First-principles data

compound & method & shortest adsorbate-to-substrate N–Ir bond distance [Å] & d_N–H of the adsorbed species [Å] & d(N–N) in the adsorbate [Å] \\
\hline
NH$_2$NH_ads on iridium (100) & rev-vdW-DF2 & 2.05 & 1.03 & 1.47 \\